Within r2SCAN+rVV10, a free-standing (010) film of 2 cation layers cut from polar orthorhombic (Pca21) HfO2 (polar axis c, bare) (remark: this method missed its lab check) is found to have a percent change in the distance between cation planes 1 and 2 with respect to the bulk (counting inward from each surface and averaging the two) of -8.4 %.

Within r2SCAN+rVV10, a slab model of the orthorhombic Pca21 ZrO2 (111) surface (free-standing, 3 cation layers) (polar axis along c, 4 H2O adsorbed on each surface and 1 H⁺ transferred from the positive to the negative surface per 46 Å² cell) (remark: not checked against measurements) is found to have a (d_1,2 − d_bulk)/d_bulk for cation planes numbered from the +P face of -0.6 % and a (d_2,3 − d_bulk)/d_bulk for cation planes numbered from the +P face of -0.4 %.